DFT results

hexagonal Ba2Al3Si (P-6m2) by r²SCAN => resistivity at 300 K 86.9 μΩ cm